Calculations on an S vacancy near the a-SiO$_2$/monolayer-MoS$_2$ interface (1.5 Å into the monolayer MoS2 from interface 2, at a site bonded to 3 Mo) with r2SCAN+rVV10 (remark: one site in one model; a nearby site is lower; the defect moves or rebonds away from this site; not converged with the cell's size; a broken-symmetry spin state; the same calculation in HSE06 missed its lab check) yield a thermodynamic charge transition level ε(0/-1) relative to the valence band maximum of monolayer MoS$_2$ of 1.47 eV.
With rev-vdW-DF2, we obtain for Mo(N(CH3)2)4 adsorbed on Mo(110) precovered with 3.4 C2H5 per nm² (1.75 nm² cell) a shortest bond from adsorbate Mo to surface Mo of 2.65 angstrom, a shortest adsorbate-to-substrate N–Mo bond distance of 2.19 angstrom, a longest Mo-N bond length in the adsorbate of 2.19 angstrom and a longest C-N bond length in the adsorbate of 1.48 angstrom.
With transition-state theory on rev-vdW-DF2//r2SCAN+rVV10, we obtain for the etch step (*Si)GeI3 + HCl(g) → *SiH + GeI3Cl(g) (HCl breaking the last Ge-Si back bond) on Si(111) with one H on each top Si atom (1.15 nm² cell) (remark: r2SCAN+rVV10 missed its lab check on barriers; a lower path may exist) a log10 of the pseudo-first-order rate constant in s⁻¹ per free site, from the gas at 1 Torr and 25 °C of -30.4, a log10 of the pseudo-first-order rate constant in s⁻¹ per free site, from the gas at 1 Torr and 250 °C of -16.1, a log10 of the pseudo-first-order rate constant in s⁻¹ per free site, from the gas at 1 Torr and 600 °C of -8.3, a log10 of the surface reaction rate constant in s⁻¹ at 25 °C, from the adsorbed state of -24.9 and a log10 of the surface reaction rate constant in s⁻¹ at 250 °C, from the adsorbed state of -9.1.
With r²SCAN, we obtain for an O atom (neighbours Ga at 1.84 Å (which has 4 O), Zn at 2.04 Å (4 O), Zn at 2.06 Å (4 O), In at 2.20 Å (6 O); 3.68 Å from the defect) at an O vacancy (charge +2; the missing O was bonded to 2 In, 1 Ga and 1 Zn; nearest metals In at 2.0 Å, Zn at 2.2 Å, Ga at 2.3 Å, In at 2.7 Å and Zn at 3.3 Å) in amorphous In-Ga-Zn oxide (In:Ga:Zn = 1:3:6) (remark: such values missed their lab check; a learned potential made the glass; includes a lasting rearrangement of the glass) an electric quadrupole coupling constant C_Q of the O-17 nucleus of -3.28 MHz and an electric field gradient asymmetry parameter of 0.53.
With r2SCAN+rVV10, we obtain for Sc-substituted wurtzite GaN (25% cation-site substitution) (stress-free, one quasi-random Ga36Sc12N48 cell, single domain) (remark: this method missed its lab check) a piezoelectric coefficient d$_{33}$ of 8.9 pm/V, a piezoelectric coefficient d$_{31}$ of -3.6 pm/V, a piezoelectric coefficient d$_{15}$ of -3.4 pm/V and an effective thin-film piezoelectric constant d33,f, clamped in plane, along c of 5.64 pm/V.
Calculations on the reaction O-H* + Zr(NMe2)4 → O-Zr(NMe2)3* + HNMe2 (Zr(NMe2)4 = tetrakis(dimethylamido)zirconium) at a full inhibitor layer of acetic acid (bound by AcOH + OH* → C2H3O2* + H2O; 4.5 per nm²), less one molecule per cell, on hydroxylated monoclinic ZrO$_2$($\bar{1}$11) with 4.5 bridging OH nm⁻² (1.33 nm² cell, gas at 10 Pa) with transition-state theory on HSE06-D3(BJ)//r2SCAN+rVV10 (remark: not checked against measurements; an unconfirmed saddle; with estimated vibrations) yield an activation energy of the reaction from the adsorbed state, from the local Arrhenius slope at 250 °C of 0.02 eV, a common logarithm of the forward reaction rate coefficient (per second, from the adsorbed state) at 250 °C of 12.9, a common logarithm of the rate coefficient for the reverse process (per second) at 250 °C of 12.0 and a log10 of the reaction probability at 250 °C of 0.0.
Calculations on the reaction O-H* + HfCp2Me2 → O-Hf(C5H5)Me2* + CpH (HfCp2Me2 = bis(cyclopentadienyl)dimethylhafnium) at a full inhibitor layer of acetylacetone (enol) (bound by Hacac + OH* → C5H7O2* + H2O; 3.3 per nm²), less one molecule per cell, on amorphous HfO2 with 6.7 OH per nm² (1.19 nm² cell, gas at 10 Pa) with transition-state theory on HSE06-D3(BJ)//r2SCAN+rVV10 (remark: not checked against measurements; from a constrained structure, not a true saddle; one patch of a glass that a learned potential made; with estimated vibrations) yield a common logarithm of the forward reaction rate coefficient (per second, from the adsorbed state) at 250 °C of -29.1.
Calculations on an O atom (bonded to 1 In and 2 Ga; 3.34 Å from the defect) at interstitial H (charge -1; as H on metal; nearest metals In at 1.7 Å, Ga at 2.3 Å, In at 3.0 Å, Ga at 3.2 Å and Ga at 3.2 Å) in non-crystalline In-Ga oxide of metal composition In:Ga = 3:1 with LAK on r2SCAN geometries (remark: such values missed their lab check; a learned potential made the glass; the structure isn't a minimum in HSE06; usually not the lowest form at this charge; includes a lasting rearrangement of the glass) yield an electric quadrupole coupling constant C_Q of the O-17 nucleus of 4.50 MHz.
Calculations on gaseous Ga(tBu)3 (name: tris(tert-butyl)gallium) with binary-encounter-Bethe (BEB) theory on Hartree-Fock orbitals with an ωB97M-V threshold (remark: not checked against measurements) yield a σ$_{ion}$ (total, electron impact, 70 eV) of 35.4 Å², a σ$_{ion}$ (total, electron impact, 100 eV) of 34.5 Å², a σ$_{ion}$ (total, electron impact, 200 eV) of 27.4 Å², a σ$_{ion}$ (total, electron impact, 500 eV) of 16.2 Å² and a σ$_{ion}$ (total, electron impact, 1000 eV) of 9.85 Å².
With DLPNO-CCSD(T)/CBS//B3LYP-D4 plus ωB97M-V/SMD solvation, we obtain for the process H$_2$O$_2$ + SiH(OH)(SiH$_3$)(SnH$_3$) → H$_2$O + Si(OH)$_2$(SiH$_3$)(SnH$_3$) in the aqueous phase (undissociated molecules at 1 mol/L in pure water, no explicit solvent) (remark: checked against only a few measurements) a reaction Gibbs energy Δ$_r$G at 25 °C of -442.1 kJ mol⁻¹.
With harmonic transition-state theory on r2SCAN+rVV10//rev-vdW-DF2, we obtain for the reaction Ta(CH3O)(NH3)* → Ta(CH3O)* + NH3* on N-terminated ε-TaN(10-11) (remark: the same calculation in rev-vdW-DF2 missed its lab check on barriers) a log₁₀ of the forward rate constant k$_f$ (s⁻¹) at 200 °C of 5.8, a log₁₀ of the forward rate constant k$_f$ (s⁻¹) at 300 °C of 7.1, a log₁₀ of the forward rate constant k$_f$ (s⁻¹) at 400 °C of 8.0 and a base-10 logarithm of the per-site reverse rate constant in s⁻¹ at 300 °C and unit coverages of 2.7.
With r2SCAN + spin-orbit coupling + Boltzmann transport with a constant mean free path, we obtain for SrHg2Sn2 [C2/m] (r2SCAN structure, axes b < c < a) (remark: not checked against measurements) an orbital MR (B ⊥ I, Bλ = 100 T nm, three-axis average) of 3.1 %, an orbital MR (B ⊥ I, Bλ = 1000 T nm, three-axis average) of 93 %, a longitudinal orbital MR (three-axis average, field × mean free path = 100 T nm) of 1.3 % and a longitudinal orbital MR (three-axis average, field × mean free path = 1000 T nm) of 26 %.
Calculations on wurtzite AlN with Ga on 8.33% of the cation sites and La on 8.33% of the cation sites (stress-free, one quasi-random Al40Ga4La4N48 cell) with r2SCAN+rVV10 (remark: this method missed its lab check) yield a thickness-mode electromechanical coupling coefficient kt² of 6.3 %.
Calculations on gaseous AsH2(NEt2) (name: (diethylamino)arsine) with CCSD(T)//ωB97X-D3(BJ) (remark: not checked against measurements; the ion is at best metastable) yield an IE_ad of 7.60 eV, an adiabatic EA of -0.59 eV and a negative-ion vertical detachment energy of 0.90 eV.
Calculations on interstitial F (F$_{i}$) in IGZO (ZnInGaO$_4$) [#160] (ordered model, charge -1, no free-carrier scattering, 1e20 defects/cm³, averaged over directions) with HSE06 (partly with r2SCAN force constants) + T-matrix and Boltzmann transport (remark: the same calculation in r2SCAN missed its lab check on dopants that give free carriers; the defect's scattering is probably a little low; the real, disordered material conducts heat much less well; probably a little high, from the phonon mesh) yield a reduction in lattice thermal conductivity at 300 K of 16 % and a defect-induced thermal resistivity at 300 K of 7.8 m K/kW.
With r²SCAN, we obtain for the fcc Cu(111) / D513 Pd2Al3(11-20) junction (listed from the bottom up, matched at 20:3 surface cells, strained by up to 1.1%, each crystal's close-packed rows turned from the last one's by 13°) (remark: this method missed its lab check; an idealized interface) a work of adhesion between the lower Cu and the upper Pd$_2$Al$_3$ of 2.47 J m-2.
Calculations on the loss of one H atom from adsorbed Ir(C$_2$H$_5$)(CO)$_3$ to the Ir(111) surface, leaving Ir(C$_2$H$_4$)(CO)$_3$* and H* with harmonic transition-state theory on r2SCAN+rVV10//rev-vdW-DF2 (remark: the same calculation in rev-vdW-DF2 missed its lab check on barriers; a ligand is bound by another atom than usual; only an estimate, as no saddle converged; further bonds break past the saddle) yield a log₁₀ of the forward rate constant k$_f$ (s⁻¹) at 200 °C of 9.6, a log₁₀ of the forward rate constant k$_f$ (s⁻¹) at 300 °C of 10.1, a log₁₀ of the forward rate constant k$_f$ (s⁻¹) at 400 °C of 10.5 and a base-10 logarithm of the per-site reverse rate constant in s⁻¹ at 300 °C and unit coverages of 6.4.
With LDA, we obtain for La-substituted wurtzite Al$_{0.75}$Sc$_{0.25}$N (16.7% cation-site substitution) ((0001) film at -3% biaxial strain, one quasi-random Al28Sc12La8N48 cell) (remark: not checked against measurements) an open-circuit LA velocity along c, v$_L$^D of 7.86 km/s.
With B2GP-PLYP-D3(BJ)//ωB97X-D3(BJ), we obtain for the gas-phase ion-pair formation e⁻ + CH2=NH → H2CN⁺ (rearranged) + H⁻ + e⁻ (parent molecule: methanimine) (remark: not checked against measurements) a reaction threshold energy from thermochemistry at 0 K of 10.47 eV.
Calculations on FeCp2 adsorbed on bare Cu(111) (coverage 1.14 per nm², intact) with r2SCAN+rVV10 (remark: this method missed its lab check) yield an E$_{ads}$ (negative for stable adsorption) of -0.80 eV.
Calculations on the gas-phase dissociative ionization e⁻ + VO(OMe) → VO⁺ + OCH3 + 2 e⁻ with CCSD(T)//ωB97X-D3(BJ) (remark: not checked against measurements; some of this molecule's thresholds have a large triples correction) yield a reaction threshold energy from thermochemistry at 0 K of 11.38 eV.
With r2SCAN with semicore states, we obtain for a Ga atom (bonded to 5 O at 1.82 to 2.18 Å) in amorphous In-Ga oxide (In:Ga = 1:5) (defect-free, quenched sample 2) (remark: such values missed their lab check; a learned potential made the glass; the sign means little, as η is near 1) a ⁷¹Ga QCC (C_Q) of -22.2 MHz.
Calculations on (10$\bar{1}$1)-oriented, silicon-terminated hexagonal MoSi$_2$ with an atomic oxygen overlayer (1.07 nm² cell) with rev-vdW-DF2 yield a work function at a coverage of 0.9 per nm² of 5.17 eV and a q$_{Bader}$ per adsorbate (average, 0.9 nm⁻²) of -1.61 e.
With transition-state theory on optB88-vdW//r2SCAN+rVV10 (no better than guessing on published processes), we obtain for the initial uptake of MoO2Cl2 after the inhibitor butanal (100 Pa; a full layer wherever it stays) on bare Mo(110) versus AlN(0001), with NH2 on three in four of the top Al atoms and NH3 on the rest (precursor at 10 Pa) (remark: r2SCAN+rVV10 missed its lab check on sticking probabilities; first steps on ideal surfaces, not a film's selectivity; the limits are for a further step that takes 1 s or no time; this approach missed its lab check on selectivity; uptake on AlN is rough; uptake on Mo(110) is rough) a lower bound on the orders of magnitude by which uptake is faster on Mo(110) than on AlN at 250 °C of -8.5, a lower bound on the orders of magnitude by which uptake is faster on Mo(110) than on AlN at 400 °C of -6.6, a lower bound on the orders of magnitude by which uptake is faster on Mo(110) than on AlN at 550 °C of -7.2, an upper bound of log_10(r_Mo(110)/r_AlN), r = uptake rate, at 250 °C of -5.6, an upper bound of log_10(r_Mo(110)/r_AlN), r = uptake rate, at 400 °C of -4.3 and an upper bound of log_10(r_Mo(110)/r_AlN), r = uptake rate, at 550 °C of -3.2.